DFT results

formula; case; functional; remark; result
Si(100)-2×1:H, with a single H on every dimer atom; reaction Si-H* + Ru(PhEt)(Et-chd) → Si-Ru(PhEt)(Et-chd·H)* (Ru(PhEt)(Et-chd) = (1-ethyl-1,4-cyclohexadiene)(ethylbenzene)ruthenium), 1.18 nm² supercell, gas pressure 10 Pa; transition-state theory on r²SCAN+rVV10; "this method missed its lab check on sticking probabilities; a lower path may exist; crowded by its periodic images; the product can fall back, so it assumes a further step that takes 1 s; with estimated vibrations"; "log10 of the net turnover frequency in s⁻¹ at 150 °C, neglecting competing reactions -14.2; log10 of the net turnover frequency in s⁻¹ at 250 °C, neglecting competing reactions -12.3; log10 of the net turnover frequency in s⁻¹ at 350 °C, neglecting competing reactions -11.1; log10 of the net turnover frequency in s⁻¹ at 450 °C, neglecting competing reactions -11.5"
OH-terminated amorphous Al₂O₃ (7.2 OH nm⁻²); "reaction O-H* + Mo(PhEt)2 → O-Mo(PhEt)(PhEt·H)* (Mo(PhEt)2 = bis(ethylbenzene)molybdenum) at a full inhibitor layer of butylphosphonic acid (bound by BuPO3H2 + OH* → PC4H10O3* + H2O; 5.4 per nm²), less one molecule per cell,, 1.11 nm² supercell, gas pressure 10 Pa"; transition-state theory on r²SCAN+rVV10; "not checked against measurements; crowded by its periodic images; from a constrained structure, not a true saddle; one patch of a glass that a learned potential made; the final products' energy is unknown; the reference layer relaxed to a lower form; the slab has a lower form; with estimated vibrations"; "log10 of the net turnover frequency in s⁻¹ at 150 °C, neglecting competing reactions -92.5; log10 of the net turnover frequency in s⁻¹ at 250 °C, neglecting competing reactions -75.3; log10 of the net turnover frequency in s⁻¹ at 350 °C, neglecting competing reactions -63.6"
bare NiSi(010), in the setting Pnma, whose b is the shortest axis; "reaction [C5H14NSi]* + HfCl4 → Cl* + [C5H14NSi]HfCl3* at a full inhibitor layer of (dimethylamino)trimethylsilane (bound by SiMe3(NMe2) → SiC5H14N* + ½ H2; 0.9 per nm²), 1.13 nm² cell, gas at 10 Pa"; transition-state theory on optB88-vdW//r²SCAN+rVV10; "not checked against measurements; the product can fall back, so it assumes a further step that takes 1 s; the slab has a lower form; with estimated vibrations"; "log10 of the net turnover frequency in s⁻¹ at 150 °C, neglecting competing reactions -19.3; log10 of the net turnover frequency in s⁻¹ at 250 °C, neglecting competing reactions -15.9; log10 of the net turnover frequency in s⁻¹ at 350 °C, neglecting competing reactions -15.2"
amorphous HfO2 with 6.7 OH per nm²; "reaction [C4H4N]* + HfCl4 → Cl* + [C4H4N]HfCl3 at a full inhibitor layer of pyrrole (bound by pyrrole + OH* → C4H4N* + H2O; 3.3 per nm²), less one molecule per cell,, 1.19 nm² cell, gas at 10 Pa"; transition-state theory on rev-vdW-DF2//r²SCAN+rVV10; "not checked against measurements; from a constrained structure, not a true saddle; in the adsorbed product the ligand only bridges to the surface; one patch of a glass that a learned potential made; the products lie above the transition state; the separated products may be too high; with estimated vibrations"; "log10 of the net turnover frequency in s⁻¹ at 150 °C, neglecting competing reactions -2.4; log10 of the net turnover frequency in s⁻¹ at 250 °C, neglecting competing reactions 1.2; log10 of the net turnover frequency in s⁻¹ at 350 °C, neglecting competing reactions 3.1"
clean TiSi₂(001) with the C54 structure; "reaction Hf(NMe2)4 → Hf(NMe2)3* + NMe2* (Hf(NMe2)4 = tetrakis(dimethylamido)hafnium) at a full inhibitor layer of bis(dimethylamino)dimethylsilane (bound by SiMe2(NMe2)2 → SiC4H12N* + C2H6N*; 1.3 per nm²), less one molecule per cell,, 1.57 nm² supercell, gas pressure 10 Pa"; transition-state theory on r²SCAN+rVV10; "not checked against measurements; the product can fall back, so it assumes a further step that takes 1 s; the slab has a lower form; with estimated vibrations"; "log10 of the net turnover frequency in s⁻¹ at 150 °C, neglecting competing reactions -0.6; log10 of the net turnover frequency in s⁻¹ at 250 °C, neglecting competing reactions -0.2; log10 of the net turnover frequency in s⁻¹ at 350 °C, neglecting competing reactions 0.1"
Cu₂O(100) slab with 5.6 bridge-bonded OH per nm² (native Cu oxide model); "reaction Ta(NMe2)5 → Ta(NMe2)4* + NMe2* (with further changes of bonds; Ta(NMe2)5 = pentakis(dimethylamido)tantalum), 1.43 nm² supercell, gas pressure 10 Pa"; transition-state theory on r²SCAN+rVV10; "this method missed its lab check on sticking probabilities; other bonds change too; the product can fall back, so it assumes a further step that takes 1 s; the saddle may be that of another motion; with estimated vibrations"; "log10 of the net turnover frequency in s⁻¹ at 150 °C, neglecting competing reactions 2.8; log10 of the net turnover frequency in s⁻¹ at 250 °C, neglecting competing reactions 1.5; log10 of the net turnover frequency in s⁻¹ at 350 °C, neglecting competing reactions -0.6; log10 of the net turnover frequency in s⁻¹ at 450 °C, neglecting competing reactions -2.9"
a-Si₃N₄ slab terminated by NH₂ (4.3 nm⁻²) and NH (4.3 nm⁻²); "reaction [C5HF6O2]* + Hf(NMe2)4 → NMe2* + [C5HF6O2]Hf(NMe2)3 (Hf(NMe2)4 = tetrakis(dimethylamido)hafnium) at a full inhibitor layer of hexafluoroacetylacetone (enol) (bound by Hhfac + NH2* → C5HO2F6* + NH3; 1.7 per nm²), less one molecule per cell,, 1.16 nm² supercell, gas pressure 10 Pa"; transition-state theory on optB88-vdW//r²SCAN+rVV10; "not checked against measurements; from a constrained structure, not a true saddle; its edge-sharing tetrahedra may be unusually reactive; one patch of a glass that a learned potential made; the slab has a lower form; with estimated vibrations"; "log10 of the net turnover frequency in s⁻¹ at 150 °C, neglecting competing reactions -20.2; log10 of the net turnover frequency in s⁻¹ at 250 °C, neglecting competing reactions -17.1; log10 of the net turnover frequency in s⁻¹ at 350 °C, neglecting competing reactions -15.1"
bare (0001) face of ruthenium; "reaction HfI4 → HfI3* + I* at a full inhibitor layer of acetic acid (bound by AcOH → C2H3O2* + ½ H2; 7.6 per nm²), less one molecule per cell,, 1.57 nm² supercell, gas pressure 10 Pa"; transition-state theory on r²SCAN+rVV10; "not checked against measurements; from a constrained structure, not a true saddle; the top may be a constrained point on the way into the layer; with estimated vibrations"; "log10 of the net turnover frequency in s⁻¹ at 150 °C, neglecting competing reactions -1.8; log10 of the net turnover frequency in s⁻¹ at 250 °C, neglecting competing reactions -1.6; log10 of the net turnover frequency in s⁻¹ at 350 °C, neglecting competing reactions -1.4"
amorphous MoO₃, OH coverage 4.1 nm⁻² (native MoOx model); "reaction O-H* + HfCl4 → O-HfCl3* + HCl at a full inhibitor layer of aniline (bound by aniline + OH* → C6H6N* + H2O; 2.7 per nm²), 1.46 nm² supercell, gas pressure 10 Pa"; transition-state theory on r²SCAN+rVV10; "not checked against measurements; a structure isn't fully relaxed; from a constrained structure, not a true saddle; one patch of a glass that a learned potential made; with estimated vibrations"; "log10 of the net turnover frequency in s⁻¹ at 150 °C, neglecting competing reactions 4.2; log10 of the net turnover frequency in s⁻¹ at 250 °C, neglecting competing reactions 4.1; log10 of the net turnover frequency in s⁻¹ at 350 °C, neglecting competing reactions 4.1"
bare (110) face of tungsten; "reaction [S]* + Hf(OtBu)4 → OtBu* + [S]Hf(OtBu)3* (Hf(OtBu)4 = tetrakis(tert-butoxo)hafnium) at a full inhibitor layer of butanethiol (bound by BuSH → C4H9* + S* + ½ H2; 2.7 per nm²), 1.48 nm² supercell, gas pressure 10 Pa"; transition-state theory on r²SCAN+rVV10; "not checked against measurements; the product can fall back, so it assumes a further step that takes 1 s; with estimated vibrations"; "log10 of the net turnover frequency in s⁻¹ at 150 °C, neglecting competing reactions -37.9; log10 of the net turnover frequency in s⁻¹ at 250 °C, neglecting competing reactions -34.8; log10 of the net turnover frequency in s⁻¹ at 350 °C, neglecting competing reactions -32.7"
OH-terminated amorphous SiO₂ (4.1 OH nm⁻²); "reaction [C2H3O2]* + AlMe2(OiPr) → Me* + [C2H3O2]AlMe(OiPr) (AlMe2(OiPr) = isopropoxodimethylaluminium) at a full inhibitor layer of acetic acid (bound by AcOH + OH* → C2H3O2* + H2O; 3.4 per nm²), 1.45 nm² supercell, gas pressure 10 Pa"; transition-state theory on optB88-vdW//r²SCAN+rVV10; "not checked against measurements; an unconfirmed saddle; one patch of a glass that a learned potential made; the slab has a lower form; with estimated vibrations"; "log10 of the net turnover frequency in s⁻¹ at 150 °C, neglecting competing reactions -7.0; log10 of the net turnover frequency in s⁻¹ at 250 °C, neglecting competing reactions -5.4; log10 of the net turnover frequency in s⁻¹ at 350 °C, neglecting competing reactions -5.1"
bare (111) face of platinum; "reaction EtOH → C2H5O* + H* (by C-H scission; EtOH = ethanol), 1.07 nm² supercell, gas pressure 10 Pa"; transition-state theory on optB88-vdW//r²SCAN+rVV10; "r2SCAN+rVV10 missed its lab check on sticking probabilities; assumes that the H is carried off; its electronic state is in doubt"; "log10 of the net turnover frequency in s⁻¹ at 150 °C, neglecting competing reactions 2.2; log10 of the net turnover frequency in s⁻¹ at 250 °C, neglecting competing reactions 2.0; log10 of the net turnover frequency in s⁻¹ at 350 °C, neglecting competing reactions 1.9; log10 of the net turnover frequency in s⁻¹ at 450 °C, neglecting competing reactions 1.8"
amorphous TiO2 with 4.1 OH per nm²; "reaction O-H* + Ti(NMe2)4 → O-Ti(NMe2)3* + HNMe2 (Ti(NMe2)4 = tetrakis(dimethylamido)titanium) at a full inhibitor layer of aniline (bound by aniline + OH* → C6H6N* + H2O; 2.7 per nm²), less one molecule per cell,, 1.46 nm² cell, gas at 10 Pa"; transition-state theory on optB88-vdW//r²SCAN+rVV10; "not checked against measurements; one patch of a glass that a learned potential made; with estimated vibrations"; "log10 of the net turnover frequency in s⁻¹ at 150 °C, neglecting competing reactions 3.9; log10 of the net turnover frequency in s⁻¹ at 250 °C, neglecting competing reactions 4.1; log10 of the net turnover frequency in s⁻¹ at 350 °C, neglecting competing reactions 3.4"
clean (100)-oriented TiN surface; "reaction [C2H3O2]* + Ru(tmm)(CO)3 → [C2H3O2]Ru(tmm)(CO)2* + CO (Ru(tmm)(CO)3 = tricarbonyl(trimethylenemethane)ruthenium) at a full inhibitor layer of acetic acid (bound by AcOH → C2H3O2* + ½ H2; 5.6 per nm²), 1.78 nm² supercell, gas pressure 10 Pa"; transition-state theory on optB88-vdW//r²SCAN+rVV10; "not checked against measurements; from a constrained structure, not a true saddle; the final products' energy is unknown; with estimated vibrations"; "log10 of the net turnover frequency in s⁻¹ at 150 °C, neglecting competing reactions -44.9; log10 of the net turnover frequency in s⁻¹ at 250 °C, neglecting competing reactions -36.7; log10 of the net turnover frequency in s⁻¹ at 350 °C, neglecting competing reactions -31.2"
OH-terminated amorphous Ta₂O₅ (4.7 OH nm⁻²); "reaction O-H* + MoO2Cl2 → O-MoOCl2(OH)* at a full inhibitor layer of butylphosphonic acid (bound by BuPO3H2 + OH* → PC4H10O3* + H2O; 4.7 per nm²), less one molecule per cell,, 1.27 nm² supercell, gas pressure 10 Pa"; transition-state theory on ωB97M-V//r²SCAN+rVV10; "not checked against measurements; a surface atom is drawn up, over an unknown barrier; an unconfirmed saddle; one patch of a glass that a learned potential made; the product can fall back, so it assumes a further step that takes 1 s; the reference layer relaxed to a lower form; the slab has a lower form; with estimated vibrations"; "log10 of the net turnover frequency in s⁻¹ at 250 °C, neglecting competing reactions -15.7; log10 of the net turnover frequency in s⁻¹ at 400 °C, neglecting competing reactions -15.3; log10 of the net turnover frequency in s⁻¹ at 550 °C, neglecting competing reactions -15.0"
AlN(0001), with NH2 on three in four of the top Al atoms and NH3 on the rest, carrying the product of Ru(tmm)(CO)3 → Ru(tmm)(CO)2* + CO; reaction Ru(tmm)(CO)2* + H2 → RuH(CO)2(tmm·H)* (and then RuC6H8O2 leaves to the gas), 1.00 nm² cell, gas at 10 Pa; transition-state theory on rev-vdW-DF2//r²SCAN+rVV10; "not checked against measurements; an upper limit; the polar slab has an unscreened field; the precursor's own reaction is doubtful; the saddle may be that of another motion"; "log10 of the net turnover frequency in s⁻¹ at 150 °C, neglecting competing reactions -5.1; log10 of the net turnover frequency in s⁻¹ at 250 °C, neglecting competing reactions -3.4; log10 of the net turnover frequency in s⁻¹ at 350 °C, neglecting competing reactions -2.2; log10 of the net turnover frequency in s⁻¹ at 450 °C, neglecting competing reactions -1.3"
bare Cu(111); "reaction [C6H4N3]* + Ru(tmm)(CO)3 → [C6H4N3]Ru(tmm)(CO)2* + CO (Ru(tmm)(CO)3 = tricarbonyl(trimethylenemethane)ruthenium) at a full inhibitor layer of benzotriazole (bound by benzotriazole → C6H4N3* + ½ H2; 4.7 per nm²), 1.48 nm² cell, gas at 10 Pa"; transition-state theory on r²SCAN+rVV10; "not checked against measurements; from a constrained structure, not a true saddle; the final products' energy is unknown; with estimated vibrations"; "log10 of the net turnover frequency in s⁻¹ at 150 °C, neglecting competing reactions -47.9; log10 of the net turnover frequency in s⁻¹ at 250 °C, neglecting competing reactions -38.8; log10 of the net turnover frequency in s⁻¹ at 350 °C, neglecting competing reactions -32.7"
bare (110) face of molybdenum; "reaction triazole → C2H2N3* + H* (by C-H scission; triazole = 1,2,4-triazole), 1.12 nm² supercell, gas pressure 10 Pa"; transition-state theory on r²SCAN+rVV10; "this method missed its lab check on sticking probabilities; with estimated vibrations"; "log10 of the net turnover frequency in s⁻¹ at 150 °C, neglecting competing reactions 3.7; log10 of the net turnover frequency in s⁻¹ at 250 °C, neglecting competing reactions 4.4; log10 of the net turnover frequency in s⁻¹ at 350 °C, neglecting competing reactions 4.4; log10 of the net turnover frequency in s⁻¹ at 450 °C, neglecting competing reactions 4.4"
Si0.5Ge0.5(100), with OH on each dimer's Si and H on its Ge, on alternate sides of the row; reaction O-H* + SiMe3(NMe2) → O-SiMe3* + HNMe2 (SiMe3(NMe2) = (dimethylamino)trimethylsilane), 1.22 nm² supercell, gas pressure 10 Pa; transition-state theory on HSE06-D3(BJ)//r²SCAN+rVV10; "r2SCAN+rVV10 missed its lab check on sticking probabilities; one random arrangement of the alloy"; "log10 of the net turnover frequency in s⁻¹ at 150 °C, neglecting competing reactions 0.6; log10 of the net turnover frequency in s⁻¹ at 250 °C, neglecting competing reactions 0.0; log10 of the net turnover frequency in s⁻¹ at 350 °C, neglecting competing reactions -0.3; log10 of the net turnover frequency in s⁻¹ at 450 °C, neglecting competing reactions -0.6"
amorphous WO3 with 4.1 OH per nm² (a model of tungsten's native oxide); "reaction O-H* + Ru(EtCp)2 → O-Ru(EtCp)* + EtCpH (Ru(EtCp)2 = bis(ethylcyclopentadienyl)ruthenium) at a full inhibitor layer of trimethoxy(propyl)silane (bound by Si(nPr)(OMe)3 + H* → SiC5H13O2* + CH4O; 2.0 per nm²), 1.46 nm² cell, gas at 10 Pa"; transition-state theory on optB88-vdW//r²SCAN+rVV10; "not checked against measurements; a surface atom is drawn up, over an unknown barrier; no saddle was found; one patch of a glass that a learned potential made; the products lie above the transition state; with estimated vibrations"; "log10 of the net turnover frequency in s⁻¹ at 150 °C, neglecting competing reactions -25.6; log10 of the net turnover frequency in s⁻¹ at 250 °C, neglecting competing reactions -21.0; log10 of the net turnover frequency in s⁻¹ at 350 °C, neglecting competing reactions -17.9"
Ge(100)-2×1:H, with a single H on every dimer atom; reaction Ge-H* + BCl3 → Ge-Cl* + BHCl2, 1.28 nm² supercell, gas pressure 10 Pa; transition-state theory on rev-vdW-DF2//r²SCAN+rVV10; this method missed its lab check on sticking probabilities; "log10 of the net turnover frequency in s⁻¹ at 150 °C, neglecting competing reactions -1.7; log10 of the net turnover frequency in s⁻¹ at 250 °C, neglecting competing reactions -1.3; log10 of the net turnover frequency in s⁻¹ at 350 °C, neglecting competing reactions -1.0; log10 of the net turnover frequency in s⁻¹ at 450 °C, neglecting competing reactions -0.8"
bare (0001) face of cobalt; "reaction Ru(tmm)(CO)3 → C7H5O3Ru* + H* (by C-H scission; Ru(tmm)(CO)3 = tricarbonyl(trimethylenemethane)ruthenium) at a full inhibitor layer of acetylacetone (enol) (bound by Hacac → C5H7O2* + ½ H2; 2.7 per nm²), less one molecule per cell,, 1.47 nm² supercell, gas pressure 10 Pa"; transition-state theory on optB88-vdW//r²SCAN+rVV10; "not checked against measurements; an unconfirmed saddle; assumes that the H is carried off; no path to this product was searched; the inhibitors move aside, over an unknown barrier; with estimated vibrations"; "log10 of the net turnover frequency in s⁻¹ at 150 °C, neglecting competing reactions 2.2; log10 of the net turnover frequency in s⁻¹ at 250 °C, neglecting competing reactions 3.9; log10 of the net turnover frequency in s⁻¹ at 350 °C, neglecting competing reactions 4.1"